Simulation summary

r2SCAN+SOC predicts that holes in Bi2In2Se5 (space group P-3m1) (remark: The undoped crystal's own electrons and holes change the coefficient by 10 μV/K or more up to 10²⁰ per cm³ at 300 K, up to 10²¹ at 600 K and up to 10²¹ at 900 K, and the second set's often at heavier doping and lower temperature too. Those values, of which some even have their sign reversed, hang on the overlap, and on giving electrons and holes the same relaxation time. r2SCAN can close a real gap. HSE06 gives these bands no gap) has a Seebeck coefficient at 300 K (doping 1e+19 per cm³) of 6 μV/K. r2SCAN shifted to the HSE06 gap gives hexagonal CrMg₃N₃ (space group P6₃/mmc) a direct absorption at 589 nm of 7.9 per μm.